Calculated properties

triclinic PdSe₂S₂ (P-1); DFT-r2SCAN; unscreened plasma energy of free electrons: 3.91 eV; least unscreened plasma energy over polarisations: 3.08 eV; lowest plasmon: 20.43 eV; plasmonic quality −ε1/ε2 at 633 nm: 0.21; sunlight absorbed by an opaque piece: 46 %; daylight through a 10 nm film: 47 %
orthorhombic Ba₆Au₅Sn (Immm); DFT-r2SCAN; unscreened plasma energy of free electrons: 2.98 eV; least unscreened plasma energy over polarisations: 2.63 eV; lowest plasmon: 8.90 eV; plasmonic quality −ε1/ε2 at 633 nm: 0.49; sunlight absorbed by an opaque piece: 47 %; daylight through a 10 nm film: 53 %
monoclinic Sc₆GeSi₂Se₃ (C2/m); DFT-r2SCAN; unscreened plasma energy of free electrons: 2.58 eV; least unscreened plasma energy over polarisations: 2.32 eV; lowest plasmon: 17.45 eV; sunlight absorbed by an opaque piece: 56 %; daylight through a 10 nm film: 36 %; width of hyperbolic range: 0.00 eV
trigonal Ti₉C₂N₄ (P-3c1); DFT-r2SCAN; unscreened plasma energy of free electrons: 2.66 eV; lowest plasmon: 14.09 eV; sunlight absorbed by an opaque piece: 48 %; daylight through a 10 nm film: 28 %; width of hyperbolic range: 0.00 eV; mean interband ε2 from 800 to 2500 nm: 30